hybrid DFT (HSE06) gives tetragonal calcium cobalt palladium germanide CaCoPdGe₂ (100) in I-4m2, No. 119 (4.1 Å film) a net magnetic moment μ of 0.29 Bohr magnetons per atom.
DFT (PBEsol) gives FeB2 in P63/mmc a calculated energy band gap of 0.00 eV.
MS2 predicts that trigonal Pt-Zn compound Pt₇Zn₂ in P-31m, No. 162 (remark: doubtful: it includes the strain energy of another functional's geometry) has a ΔH_f of -0.27 eV/atom.
DFT (r2SCAN) predicts that the As_P defect (next to 2 Al, 1 Ga and 1 P) in monoclinic ordered Ga₀.₅Al₀.₅P in P2₁/m, No. 11 (1 in 16) has a lattice constant a of 6.689 Å, a b lattice parameter of 3.863 Å, a lattice parameter c of 6.839 Å, a mean dopant–neighbour distance over the 4 closest atoms of 2.418 Å and a change in average atomic volume of 0.757 %.
PET-OMAD-S (machine-learned potential) gives orthorhombic Y-Pd-Cu-Al compound Y₂PdCuAl₄ (010) in Amm2, No. 38 (4.2 Å film) a surface energy of 1.47 J m⁻².
PET-OMat-S (machine-learned potential) gives orthorhombic Ti-Cd-Cu-Ag compound Ti₈Cd₂CuAg in Pmm2, No. 25 (remark: doubtful: it relaxed to a cell whose proportions differ from the given one's by over 8%) a polycrystalline shear modulus in the Voigt-Reuss-Hill approximation of 34.79 GPa, an isotropic Young's modulus in the Voigt–Reuss–Hill (VRH) scheme of 93.34 GPa, a highest Gamma-point phonon wavenumber of the calculated cell of 283.1 cm^-1, an E_mix (ref. Ti₄CdAg and Ti₄CdCu, both Pmmn) of 2.989 meV/atom, a VRH Poisson's ratio of 0.342 and a speed of sound (longitudinal, polycrystalline) of 4.831 km/s.
HSEsol predicts that monoclinic strontium scandium copper telluride SrScCuTe₃ (010) in P2₁/m, No. 11 (4.2 Å film) has a calculated energy band gap of 2.79 eV.
hybrid DFT (HSE06) predicts that the neutral Hf_Cu defect in trigonal Hf-Au-Cu-Zn compound Hf₃AuCu₂Zn₃ in P31m, No. 157 (27-atom cell) has a mean density of states in a window of roughly ±0.4 eV centred on E_F of 0.514 states/eV per atom.
hybrid DFT (HSE06) predicts that trigonal tantalum tungsten tin sulfide TaW₂SnS₈ in P3m1, No. 156 has a mean density of states in a window of roughly ±0.4 eV centred on E_F of 0.173 states/eV per atom.
PET-MAD-S 1.6 (machine-learned potential) predicts that the Ge_Ga defect in tetragonal Sr-Cu-Ga-Al compound SrCuGa₂Al in I-4m2, No. 119 (1 in 10) has a substitution energy of -0.19 eV.
DFT (PBEsol) gives tetragonal lutetium niobate (LuNbO₄) in I4₁/amd, No. 141 (remark: doubtful: two programs disagree under PBEsol) a ΔH_f of -3.12 eV/atom.
hybrid DFT (HSE06) gives the Cu_Ag defect (12-fold site) in monoclinic Y-Ag-Al compound YAg₈Al₄ in C2/m, No. 12 (1 in 16) a substitution energy of -0.06 eV.
DFT (r2SCAN) predicts that the Sb_Te defect (next to 4 Hg) in tetragonal ordered Cd₀.₂Hg₀.₈Te in I-4, No. 82 (1 in 15) has a calculated gap between the highest occupied and lowest unoccupied levels of 0.000 eV.
PBEsol+DMFT predicts that orthorhombic Co-Pd-Ni compound Co₅PdNi₆ (010) in Cmmm, No. 65 (10.4 Å film) has a calculated energy band gap of 0.00 eV.
r2SCAN+SOC gives a neutral Ge vacancy (next to 2 Ge and 2 Sn) in SnGe in Cm (36-atom cell, Sn-rich) (remark: doubtful: it includes the strain energy of another functional's geometry) a defect formation enthalpy ΔH_f of 1.75 eV.
r2SCAN+SOC gives Ga substituting for Zn in BaZnSn in P63/mmc (1 in 8) a mean density of states in a window of roughly ±0.4 eV centred on E_F of 0.350 states/eV per atom.
hybrid DFT (HSE06) gives rhombohedral ordered Cd₀.₄Zn₀.₆Se (11-20) in R3m, No. 160 (4.1 Å film) an EA of 3.32 eV.
DFT (PBEsol) gives the Al_Zn defect in monoclinic Cs-Rb-Zn-Sn compound CsRb₃Zn₂Sn₂ in Pm, No. 6 (1 in 8) (remark: doubtful: the moment doesn't fit the electron count, so bands are partly filled on this k-mesh) a total spin magnetic moment of the cell of 0.750 Bohr magnetons and a maximum local spin moment of 0.084 Bohr magnetons.
DFT (PBEsol) gives TaIrSi in P21/m a mean density of states in a window of roughly ±0.4 eV centred on E_F of 0.401 states/eV per atom.
r2SCAN+D3(BJ)-ATM predicts that Rh2ZnSn4 in R-3m has a mean density of states in a window of roughly ±0.2 eV centred on E_F of 0.379 states/eV per atom.
DFT (PBEsol) gives a (100) film of Cd2HgTe3 (about 14 Å thick ({11-20} on the underlying hexagonal axes), with S for the outermost Te) a valence band maximum below the vacuum level of 5.46 eV.
DFT (PBEsol) gives Cr8Ru in I4/mmm a lowest q = 0 optical phonon frequency ν_opt (minus sign if imaginary) of 158.6 cm^-1.
DFT (r2SCAN) predicts that tetragonal Ru-Rh compound RuRh₈ (100) in I4/mmm, No. 139 (4.0 Å film) has a surface energy of 2.57 J m⁻².
r2SCAN+D3(BJ) gives In substituting for Sn (site 1 of 2) in YRu4Sn6 in I-42m (1 in 18) a mean density of states in a window of roughly ±0.4 eV centred on E_F of 0.620 states/eV per atom.